Simulation summary

## Ca3Cu3P2Sb (space group P-62m)
hybrid DFT (HSE06) results
computed electronic band gap: 0.25 eV

## Fe$_5$Al$_4$Si (space group P4/mmm), (101) facet, 5.5 Å thick layer
PBEsol+DMFT results
computed electronic band gap: 0.00 eV

## Co2SnGe (space group P21/c), (001) surface, 13.4 Å film
DFT (r2SCAN) results
computed electronic band gap: 0.00 eV

## PtAgCu2 (space group P4/mmm), (110) surface, 5.9 Å film
HISS results
computed electronic band gap: 0.00 eV